Nb2BiO6F (Imma)
functional: r2SCAN+rVV10
energy of formation: -2.58 eV/atom

Ba2SiO4 (Pnma)
functional: r2SCAN meta-GGA
energy of formation: -3.16 eV/atom
experimental value: formation enthalpy = -544.8 kcal/mol, or -3.375 eV/atom

wurtzite-derived Mg2SbN3 (Cmc2_1)
functional: HSEsol
energy of formation: -0.47 eV/atom

SnZrCu2 (Fm-3m)
functional: r2SCAN meta-GGA
energy of formation: -0.17 eV/atom

Ge3Se4 (P2_12_12_1)
functional: r2SCAN+rVV10
energy of formation: -0.19 eV/atom

PbPd4GeAs2 (Imm2)
functional: r2SCAN+rVV10
energy of formation: -0.36 eV/atom

InBaSb (P3m1)
functional: r2SCAN+rVV10
energy of formation: -0.85 eV/atom

Fe2Pd6Cu (Fmmm)
functional: r2SCAN meta-GGA
energy of formation: -0.16 eV/atom

Pd6Fe (R-3m)
functional: r2SCAN meta-GGA
energy of formation: -0.03 eV/atom

VSr2N3 (C2/c)
functional: r2SCANh
energy of formation: -1.36 eV/atom

Ni5GeAs (P6_3cm)
functional: r2SCAN meta-GGA
energy of formation: -0.22 eV/atom

manganese (Mn) (P4_132)
functional: r2SCAN meta-GGA
energy of formation: 0.02 eV/atom
experimental value: formation enthalpy = 0.021 eV/atom (β, 298 K)

AlCu11Y (C2/m)
functional: r2SCAN meta-GGA
energy of formation: -0.13 eV/atom

Nb2HfScC4 (R-3m)
functional: r2SCAN meta-GGA
energy of formation: -0.83 eV/atom

Sr3Ge2As4 (C2/c)
functional: r2SCAN meta-GGA
energy of formation: -0.95 eV/atom

HfRh3 (Pm-3m)
functional: r2SCAN meta-GGA
energy of formation: -0.78 eV/atom

AgGdBaTe3 (Cmcm)
functional: r2SCAN meta-GGA
energy of formation: -1.49 eV/atom

Al3CdSr (I4mm)
functional: r2SCAN meta-GGA
energy of formation: -0.27 eV/atom

YSi3 (I4/mmm)
functional: DFT (PBEsol)
energy of formation: -0.46 eV/atom

Sr3Ba3Sb2N2 (R-3m)
functional: r2SCAN meta-GGA
energy of formation: -1.06 eV/atom

YZrGa (I4/mmm)
functional: r2SCAN meta-GGA
energy of formation: -0.52 eV/atom

V4MgO10 (P-1)
functional: r2SCAN+U
energy of formation: -2.47 eV/atom

AlCoPb16O32 (P2), no spin
functional: r2SCAN meta-GGA
energy of formation: -1.08 eV/atom

lanarkite (monobasic lead sulfate)
functional: r2SCAN meta-GGA
energy of formation: -1.52 eV/atom
experimental value: formation enthalpy = -1157.4 kJ/mol (lanarkite, 298.15 K)

OsTcTa2 (Fm-3m)
functional: r2SCAN meta-GGA
energy of formation: -0.48 eV/atom

Ir3Lu2Si (R-3m)
functional: r2SCAN meta-GGA
energy of formation: -1.05 eV/atom

Zn3Ag2Pr (P6/mmm)
functional: r2SCAN meta-GGA
energy of formation: -0.29 eV/atom

PrNiGe (I41md)
functional: r2SCAN meta-GGA
energy of formation: -0.75 eV/atom

Cu15Te8 (P3m1)
functional: DFT (PBEsol)
energy of formation: -0.03 eV/atom

In3Ca8 (P-1)
functional: r2SCAN meta-GGA
energy of formation: -0.42 eV/atom

Fe9Co7 (Pm-3m)
functional: r2SCAN+rVV10
energy of formation: -0.21 eV/atom

ZnIrTi6 (Pm-3)
functional: r2SCAN meta-GGA
energy of formation: -0.36 eV/atom